First-principles data

[mBJ] GeSi5C5Sn (R3): calculated widest gap near the Fermi level = 2.343 eV, calculated gap between filled and empty levels = 2.343 eV
[DFT-r2SCAN] tetragonal MnNi₃Al₂ (P4/mmm), Ga-on-Ni substitution (Ga_Ni) (next to 8 Al), 1 in 12: lattice constant a = 2.905 Å, lattice constant c = 8.696 Å, mean distance from the doped site to its 8 nearest neighbours = 2.599 Å, change in volume per atom = 2.447 %
[PBE+D3(BJ)] monoclinic SnHgSe₂ (Cm), 2D sheet, 2 layers (remark: doubtful): electron affinity = 4.60 eV
[HSE06@PBE] PbSnS2 (Amm2), sheet, 3 layers (remark: doubtful): electron affinity = 2.45 eV